The reaction As4(g) → As4* (adsorption of a growth species) on clean InAs(111)B-2×2 (1.92 nm² cell) was studied in rev-vdW-DF2//r2SCAN+rVV10 (remark: not checked against measurements), where its adsorption energy (negative if bound) equals -0.53 eV.

Within r2SCAN+rVV10 on rescaled rev-vdW-DF2 geometries, an adsorbed O atom on Ti5Si3(0001) with mixed Si–Ti termination (2.1 O atoms per nm², energetically preferred site) (remark: the same calculation in rev-vdW-DF2 missed its lab check on pure metals; the slab may have a lower magnetic state) is found to have an adsorption energy (O taken from gaseous H2O minus H2, negative if exothermic) of -3.29 eV.